DFT results

| compound | space group | functional | V/N [Å^3/atom] |
|---|---|---|---|
| cubic Ti$_{6}$RhNi | No. 200 | HSE06 | 15.1 |